First-principles data

[r²SCAN] low-density amorphous InGaZnO4 (5.53 g/cm³), Ga atom (bonded to 5 O; 2.62 Å from the defect) at interstitial H (charge -1; as H on metal; nearest metals Ga at 1.6 Å, Zn at 2.0 Å, Ga at 2.6 Å, Zn at 3.1 Å and In at 3.2 Å) (remark: not checked against measurements; a learned potential made the glass; usually not the lowest form at this charge; without the cell's charged background, about 0.2 eV higher per unit of positive charge; with the core hole its sign may differ): initial-state Ga 1s core-level shift (CLS) from the mean Ga binding energy in the defect-free film = 0.07 eV, Ga 1s binding energy shift in the initial-state approximation, relative to the same atom without the defect = -0.01 eV